pristine W(110), reaction HfCp(NMe2)3 → C11H22HfN3* + H* (by C-H scission; HfCp(NMe2)3 = (cyclopentadienyl)tris(dimethylamido)hafnium) at a full inhibitor layer of butyltrihydroxysilane (bound by Si(nBu)(OH)3 → SiC4H11O3* + ½ H2; 5.4 per nm²), A = 1.48 nm², P = 10 Pa by transition-state theory on r2SCAN+rVV10 (remark: not checked against measurements; a surface atom is drawn up, over an unknown barrier; from a constrained structure, not a true saddle; its electronic state is in doubt; the final products' energy is unknown; with estimated vibrations) => log10(r<sub>net</sub> / s⁻¹) per site at 150 °C, competing reactions neglected -117.3, log10(r<sub>net</sub> / s⁻¹) per site at 250 °C, competing reactions neglected -96.2, log10(r<sub>net</sub> / s⁻¹) per site at 350 °C, competing reactions neglected -81.9